DFT results

r2SCAN+D3(BJ)-ATM run on ZrS2 (R-3m), sheet, 4 layers finished: EA = 5.45 eV
SCAN+rVV10 run on monoclinic Pb3Sn2Se2Te3 (C2/m, #12), (100) slab, d_slab = 12.7 Å finished: EA = 4.06 eV
DFT-PBEsol run on Na2CdTiO4 (I-4), (100) surface, 5.1 Å film finished: EA = 2.69 eV
mBEEF run on Cu2SiS2Se (Imm2), (010) surface, 11.0 Å film finished: EA = 4.04 eV
vdW-DF2 run on monoclinic HfTeSe4 (P2/m, #10), 2D sheet, layer number N = 1 finished: EA = 4.89 eV
SG4 run on orthorhombic ordered InP0.4As0.2Sb0.4 (Imm2, #44), (100) slab, d_slab = 6.5 Å finished: EA = 4.35 eV
DFT-HSE06 run on CaBe2P2 (P-3m1), (11-20) surface, 9.3 Å film finished: EA = 2.60 eV
DFT (LDA) run on orthorhombic silicon diarsenide, 2D sheet, layer number N = 1 finished: EA = 3.90 eV
r2SCAN+D3(BJ)-ATM run on InAlO3 (R3c), (11-20) surface, 10.3 Å film finished: EA = 4.34 eV
DFT-PBEsol run on cubic RbK2P (Fm-3m, #225), (110) slab, d_slab = 14.0 Å finished: EA = 2.16 eV
DFT-r2SCAN run on monoclinic Sr2Mn2SnO8 (C2/m, #12), (110) slab, d_slab = 5.2 Å finished: EA = 3.33 eV
DFT (LDA) run on monoclinic Sr5N2Se2 (C2/m, #12), (110) slab, d_slab = 9.2 Å finished: EA = 3.19 eV
HSE12s run on monoclinic ordered AlAs0.4Sb0.6 (Cm, #8), (010) slab, d_slab = 4.2 Å finished: EA = 3.61 eV
SCAN+rVV10 run on rhombohedral Li2CaAg2As2 (R-3m, #166), (10-11) slab, d_slab = 7.5 Å finished: EA = 3.25 eV
DFT (LDA) run on orthorhombic SrCrMn2F8 (Cmmm, #65), (010) slab, d_slab = 11.1 Å (remark: not the ground state) finished: EA = 3.77 eV
rVV10 run on tetragonal ThOPo (P4/nmm, #129), 2D sheet, number of layers: 2 finished: EA = 4.51 eV